Calculations on Cd2ZnTe3 (Cm) with BLYP+D3 yield a mean electron mass of 0.05 m_e.